Relaxed structures from a DFT study of interstitial H near the interface of Al2O3 on In-terminated InP(001)

They can include metastable forms and reference structures, such as a clean host or a free molecule. Learned potentials proposed many of the starting structures, and made any amorphous part.

A periodic cell (Al116H5In112O196P96, charge -1), relaxed in HSE06:
525
Lattice="11.8136 11.8136 0 -11.8136 11.8136 0 0.3338 0.4991 31.6408" pbc="T T T"
In -5.382 5.704 0.01
In -5.37 17.544 0.022
O -3.944 10.816 0.102
O 7.881 10.817 0.106
In -11.315 11.939 0.09
In 0.514 11.932 0.079
In -2.837 3.063 0.167
In 2.745 3.332 0.233
In -0.323 6.316 0.172
In -2.84 14.883 0.152
In 2.748 15.129 0.237
In -0.329 18.134 0.176
In -5.741 11.84 0.436
In 6.081 11.836 0.445
In -2.899 9.22 0.908
In 8.928 9.225 0.92
In -8.887 9.105 0.982
In 2.942 9.1 0.991
P 4.513 4.758 1.558
P 4.538 16.543 1.552
P -1.523 4.656 1.699
P -4.4 13.585 1.703
P 7.417 13.581 1.719
P -1.545 16.476 1.69
P 1.539 1.723 1.816
P 1.365 7.423 1.842
P -4.501 7.479 1.774
P 7.341 7.475 1.8
P 1.547 13.505 1.81
P 1.359 19.247 1.834
P 10.65 10.75 1.896
P -1.184 10.767 1.865
P -7.268 10.636 2.042
P 4.55 10.64 2.056
In -0.002 15.005 3.137
In -5.916 15.09 3.141
In 0.005 3.2 3.192
In 3.062 6.081 3.224
In -2.846 12.123 3.214
In 8.968 12.106 3.219
In 5.879 15.057 3.178
In 3.076 17.895 3.174
In -2.966 6.092 3.258
In 0.047 9.111 3.317
In -2.913 17.937 3.313
In -5.842 8.986 3.37
In 5.988 8.991 3.372
In -8.845 12.151 3.379
In 2.991 12.171 3.41
In 0.019 20.872 3.372
P 1.564 16.416 4.56
P -4.428 4.639 4.734
P 1.541 4.629 4.689
P -1.456 7.587 4.718
P -4.32 10.573 4.686
P 7.51 10.559 4.704
P -7.279 13.597 4.74
P -1.445 13.6 4.743
P -4.44 16.461 4.726
P -1.445 1.777 4.752
P -7.398 7.583 4.779
P 4.423 7.589 4.784
P -10.266 10.571 4.779
P 1.552 10.562 4.783
P 4.492 13.639 4.807
P -1.35 19.295 4.829
In 0.031 0.25 6.196
In -2.933 3.206 6.23
In 3.004 3.194 6.217
In -5.857 6.132 6.222
In 0.069 6.131 6.169
In 5.947 6.128 6.229
In 8.969 9.044 6.176
In -2.894 9.095 6.204
In -5.819 12.044 6.175
In 0.019 12.055 6.184
In 5.985 12.057 6.152
In -2.965 15.01 6.218
In -8.799 9.134 6.259
In 3.003 9.107 6.268
In 2.883 15.118 6.31
In 0.297 17.716 6.384
H 1.481 16.513 7.537
P 1.525 1.713 7.683
P -1.421 4.679 7.676
P 4.467 4.664 7.706
P -4.385 7.635 7.679
P 1.512 7.609 7.695
P 7.421 7.641 7.673
P -7.294 10.6 7.692
P -1.437 10.574 7.681
P 4.513 10.592 7.682
P 10.374 10.58 7.674
P -4.389 13.505 7.703
P 1.51 13.468 7.688
P 7.435 13.511 7.696
P -1.524 16.474 7.696
P 4.518 16.486 7.711
P 1.533 19.521 7.72
In -2.897 6.161 9.145
In 0.092 15.07 9.078
In 2.938 17.913 9.099
In 0.044 3.19 9.154
In 2.998 6.144 9.166
In -5.865 9.089 9.178
In 0.035 9.1 9.155
In 5.959 9.105 9.159
In 3.005 12.037 9.156
In 8.913 12.042 9.16
In -8.809 12.053 9.157
In -2.884 12.057 9.179
In -5.858 15.003 9.165
In 5.97 15.003 9.163
In -2.931 17.981 9.157
In 0.028 20.947 9.167
P -1.417 1.705 10.643
P -4.365 4.686 10.632
P 1.503 4.687 10.638
P -1.424 7.618 10.648
P 4.491 7.604 10.64
P -10.305 10.597 10.647
P -4.373 10.568 10.641
P 1.503 10.577 10.637
P 7.438 10.569 10.646
P -7.343 13.537 10.641
P -1.387 13.546 10.616
P 4.469 13.539 10.632
P -4.387 16.495 10.642
P -1.426 19.434 10.643
P 4.469 19.388 10.615
P 1.5 16.504 10.666
In 2.977 20.867 12.042
In -2.881 3.217 12.087
In 2.983 3.21 12.087
In 0.042 6.148 12.145
In 5.975 6.147 12.142
In -5.84 6.16 12.12
In -2.912 9.083 12.114
In 2.963 9.063 12.06
In 8.906 9.078 12.11
In -5.832 12.076 12.094
In 0.029 12.056 12.13
In 5.974 12.083 12.089
In -2.871 15.017 12.069
In 2.983 15.024 12.089
In 11.857 12.051 12.155
In 0.038 17.966 12.15
P -7.356 10.545 13.467
P 4.458 10.549 13.47
P 1.499 1.784 13.595
P -1.418 4.651 13.627
P 4.473 4.654 13.584
P -4.326 7.586 13.637
P 1.513 7.64 13.625
P 7.487 7.589 13.641
P -1.466 10.558 13.607
P 10.344 10.557 13.611
P -4.355 13.583 13.556
P 1.497 13.587 13.585
P 7.455 13.581 13.559
P -1.428 16.463 13.623
P 4.485 16.469 13.575
P 1.515 19.463 13.621
In -8.784 12.057 14.905
In 3.025 12.06 14.906
In 2.993 6.115 15.043
In -5.836 9.17 14.953
In 5.977 9.171 14.955
In -2.912 12.104 15.048
In 2.996 17.929 15.029
In -0.05 9.043 15.106
In 8.901 12.105 15.051
In -5.872 14.989 15.058
In 5.94 14.994 15.06
In -0.047 20.856 15.106
In 0.023 3.202 15.164
In -2.865 6.082 15.16
In 0.022 15.013 15.15
In -2.865 17.891 15.161
P 4.599 7.586 16.432
P 1.401 10.747 16.376
P -7.175 13.285 16.446
P 4.638 13.287 16.445
P 4.599 19.398 16.429
P 1.402 22.563 16.376
P -4.55 10.77 16.458
P 7.264 10.77 16.46
P 1.556 4.696 16.595
P -1.424 13.47 16.631
P 10.389 13.468 16.635
P -4.395 16.393 16.63
P 7.423 16.395 16.631
P 1.558 16.509 16.583
P -1.324 7.457 16.726
P -1.324 19.27 16.725
In 2.951 9.111 17.437
In 2.951 20.922 17.435
In -3.017 9.113 17.522
In 8.797 9.111 17.523
In 3.035 14.743 17.649
In -8.778 14.741 17.652
In -5.509 6.432 17.956
In 6.304 6.431 17.958
In -2.998 14.788 18.147
In 0.299 0.45 18.163
In 0.296 12.266 18.16
In 8.816 14.79 18.151
O 1.482 7.944 18.364
In 0.466 17.971 18.448
O 1.482 19.755 18.361
In 0.464 6.162 18.456
In -5.781 12.153 18.453
In 6.032 12.156 18.453
O -4.532 8.103 18.59
O 7.281 8.102 18.59
O 1.488 2.03 18.776
O 1.488 13.844 18.774
O -4.063 13.209 19.143
O 7.75 13.21 19.144
O -7.407 15.116 19.16
O 4.406 15.116 19.159
H -2.234 4.026 19.29
O -9.129 10.118 19.303
O 2.685 10.12 19.304
O -3.197 10.216 19.347
O 8.616 10.215 19.347
H -2.237 15.841 19.285
O 3.337 5.967 19.678
Al 1.308 8.991 19.748
O 3.337 17.781 19.678
Al 1.308 20.801 19.747
O -6.185 10.244 19.81
O 5.628 10.244 19.811
O -7.508 12.477 19.756
O 4.307 12.478 19.757
O 0.659 4.586 19.906
Al -4.687 9.282 19.913
Al 7.126 9.282 19.912
O 0.659 16.4 19.902
Al 4.558 4.804 20.005
O -0.392 9.342 20.012
Al 4.558 16.618 20.004
O -5.784 17.625 19.957
O 6.03 17.626 19.956
O -0.391 21.156 20.011
O -0.314 11.787 20.075
O 11.497 11.788 20.076
Al 1.089 2.911 20.237
Al 1.09 14.725 20.236
Al -1.732 10.64 20.322
Al 10.081 10.64 20.322
Al -7.848 10.828 20.321
Al 3.966 10.829 20.322
O -0.125 6.929 20.62
O -0.123 18.744 20.619
Al -7.466 14.029 20.745
Al 4.347 14.03 20.745
O -0.434 2.455 21.009
Al -3.885 13.221 20.954
Al 7.927 13.222 20.956
O -0.433 14.269 21.009
O 2.236 8.308 21.102
O -5.597 13.98 21.124
O 6.216 13.981 21.125
O 2.237 20.121 21.102
O 2.56 2.916 21.229
Al 3.04 6.782 21.15
O 2.559 14.73 21.228
Al 3.04 18.595 21.151
O -2.321 12.248 21.33
O 9.491 12.248 21.331
Al 0.391 5.481 21.393
O -4.691 8.213 21.376
O 7.123 8.213 21.375
Al 0.392 17.295 21.389
Al -5.656 6.696 21.529
Al 6.158 6.696 21.529
Al -0.874 8.324 21.498
Al -0.873 20.137 21.498
O -2.279 9.522 21.595
O -7.101 15.81 21.59
O 4.712 15.811 21.59
O -2.278 21.334 21.594
O -3.316 14.858 21.696
O 8.497 14.858 21.697
Al -0.474 12.595 21.787
Al 11.337 12.595 21.788
O -8.664 10.632 21.982
O 3.15 10.632 21.983
Al -1.592 3.239 22.136
O 2.057 5.626 22.134
O 4.498 6.884 22.135
O -4.544 11.949 22.139
O 7.268 11.949 22.141
Al -1.591 15.052 22.135
Al -5.156 15.47 22.124
Al 6.656 15.471 22.126
O 2.057 17.439 22.133
O 4.498 18.697 22.136
O -7.573 12.964 22.341
O 4.24 12.965 22.342
O -0.94 4.873 22.402
O -0.938 16.686 22.4
O -10.611 12.701 22.546
O 1.204 12.701 22.547
O -4.937 17.236 22.546
O 6.875 17.237 22.547
Al 3.018 4.058 22.591
O -1.986 7.372 22.631
Al 2.127 9.239 22.623
Al 3.018 15.872 22.591
O -1.985 19.185 22.632
Al 2.127 21.052 22.623
Al -3.379 8.551 22.672
O 0.31 9.032 22.683
Al -3.378 20.363 22.672
O 0.31 20.846 22.684
Al -5.898 12.87 22.811
Al 5.914 12.87 22.812
Al -2.897 11.507 23.004
Al 8.915 11.507 23.005
Al -8.996 12.117 22.993
Al 2.817 12.117 22.994
O -1 11.443 23.191
O 10.812 11.442 23.192
O -0.885 2.286 23.452
O -0.883 14.102 23.454
O -5.356 14.47 23.569
O 6.456 14.47 23.571
Al -1.621 6.009 23.652
Al -1.618 17.821 23.652
O 1.565 3.704 23.766
O 2.852 8.085 23.781
O -3.31 9.967 23.846
O 8.503 9.966 23.845
O 1.568 15.517 23.767
O 2.852 19.899 23.781
O 4.1 4.731 23.872
O 4.101 16.545 23.873
Al 0.983 2.019 23.953
Al 3.777 6.544 23.973
O -4.246 7.695 24.019
O 7.567 7.693 24.018
Al -0.078 10.205 23.973
Al 0.983 13.833 23.954
Al 3.779 18.358 23.976
Al -0.079 22.019 23.973
Al -4.645 6.008 24.247
O 1.752 10.312 24.228
O -3.032 12.908 24.157
O 8.779 12.908 24.158
Al -4.64 17.818 24.244
O 1.752 22.126 24.227
O -2.939 16.999 24.449
O -2.941 5.187 24.45
O -9.071 13.022 24.541
O 2.744 13.019 24.543
O -0.148 6.341 24.598
O -5.709 12.233 24.584
O 6.102 12.232 24.586
O -0.146 18.153 24.599
Al -4.534 13.535 24.794
Al 7.277 13.535 24.796
Al 1.132 5.087 24.866
O 5.272 6.833 24.86
Al 1.135 16.9 24.868
O 5.274 18.65 24.86
Al -1.583 13.454 25.113
Al 10.23 13.453 25.112
Al 2.362 8.952 25.244
Al 2.363 20.767 25.244
Al 8.136 8.95 25.283
Al -3.678 8.951 25.284
O 0.202 1.418 25.415
O 2.565 5.938 25.38
O -0.854 9.559 25.411
O 0.203 13.232 25.416
Al -6.831 16.361 25.39
Al 4.982 16.353 25.391
O -5.09 16.565 25.414
O 6.722 16.564 25.414
O 2.568 17.752 25.383
O -0.853 21.373 25.412
O -5.489 9.565 25.589
O 6.324 9.563 25.586
O -2.407 7.584 25.754
O -2.406 19.397 25.753
Al -3.359 4.128 25.906
Al -0.492 7.756 25.874
Al -3.358 15.942 25.907
Al -0.49 19.569 25.874
O -1.658 3.321 25.984
O -1.656 15.136 25.987
Al -6.44 8.16 26.054
Al 5.373 8.158 26.051
Al -5.769 11.242 26.063
Al 6.044 11.239 26.064
Al -8.167 13.204 26.062
Al 3.648 13.198 26.064
O -7.255 14.774 26.131
O 4.561 14.768 26.132
O -4.035 14.305 26.234
O 7.776 14.304 26.236
O 1.206 8.305 26.375
O 3.693 8.738 26.356
O 1.207 20.118 26.375
O 3.693 20.555 26.356
O 0.994 4.277 26.451
O -2.125 12.28 26.5
O 9.689 12.279 26.499
O 0.998 16.09 26.452
O -7.279 11.819 26.742
O 4.534 11.812 26.745
O -3.256 9.722 26.885
O 8.557 9.723 26.884
Al -1.579 10.518 26.883
Al 10.235 10.518 26.884
Al 0.711 0.975 27.001
O 4.458 5.321 27.008
Al 0.713 12.787 27.001
O 4.461 17.13 27.009
Al 2.578 5.082 27.139
Al 2.58 16.894 27.143
Al -0.442 3.591 27.247
O -0.754 6.535 27.204
Al -2.519 6.645 27.239
O -5.283 7.45 27.246
O 6.526 7.453 27.248
O 0.215 11.173 27.241
Al -0.439 15.403 27.248
O -0.754 18.349 27.205
Al -2.517 18.458 27.239
O 0.214 22.989 27.245
O -9.462 13.247 27.306
O 2.354 13.243 27.308
O -3.208 5.053 27.442
O -4.914 12.088 27.412
O 6.9 12.086 27.413
O -3.211 16.868 27.442
Al -3.427 13.11 27.599
Al 8.387 13.105 27.597
Al 2.567 8.08 27.744
Al 2.566 19.895 27.744
Al -7.043 15.458 27.891
Al 4.775 15.452 27.892
O -0.311 1.995 28.048
O -0.31 13.807 28.047
O 1.896 6.422 28.105
O 1.896 18.236 28.107
Al -4.175 8.864 28.247
Al 7.634 8.865 28.244
Al 5.52 6.327 28.268
Al 5.524 18.136 28.265
O 3.033 3.791 28.361
O -1.024 9.428 28.415
O 3.037 15.601 28.362
O -1.027 21.244 28.418
O 4.125 7.544 28.538
Al -6.456 12.178 28.536
Al 5.359 12.167 28.541
O 4.127 19.357 28.531
Al 0.244 6.133 28.563
O -5.741 9.676 28.628
O 6.066 9.682 28.622
O -6.963 13.892 28.627
O 4.853 13.884 28.626
O -5.697 16.443 28.64
O 6.124 16.437 28.639
Al 0.244 17.947 28.566
O -2.995 7.479 28.658
O -3.305 14.503 28.75
O 8.524 14.498 28.747
O -2.998 19.294 28.656
O -0.165 4.43 28.822
O 1.977 9.524 28.844
Al 0.386 10.367 28.772
O -0.161 16.242 28.823
O 1.974 21.341 28.845
Al 0.382 22.185 28.778
Al -8.782 13.737 28.938
Al 3.034 13.733 28.94
Al -3.972 16.078 28.915
Al 7.85 16.071 28.914
O 9.187 12.142 29.05
O -2.626 12.147 29.052
O -8.149 11.947 29.326
O 3.665 11.941 29.333
Al -1.165 13.037 29.428
Al 10.642 13.042 29.427
Al -6.664 8.549 29.564
Al 5.151 8.552 29.564
Al -1.823 8.407 29.672
O -3.35 9.554 29.742
O 8.455 9.552 29.741
Al -1.827 20.222 29.672
O -0.355 7.115 29.814
O -0.361 18.925 29.816
O -5.733 7.081 29.937
O 6.084 7.088 29.94
O -0.038 11.707 29.904
O -0.045 23.526 29.909
Al -8.809 10.505 29.956
Al 3.005 10.497 29.96
Al -3.797 11.213 29.987
Al 8.02 11.212 29.992
O -5.393 12.035 30.023
O 6.424 12.031 30.03
O 1.707 2.148 30.138
O 1.705 13.954 30.133
Al 0.547 3.493 30.181
Al 0.55 15.304 30.182
O -3.718 4.825 30.625
O -3.731 16.649 30.624
O -0.934 2.498 30.727
O -7.668 9.372 30.701
O 4.152 9.37 30.707
O -0.934 14.31 30.723
H 4.24 14.843 30.839
H -7.57 14.858 30.846
O 1.265 4.739 31.197
O 1.272 16.541 31.202
O -1.461 8.448 31.423
O -9.709 10.85 31.415
O 2.1 10.824 31.421
O -1.46 20.271 31.42
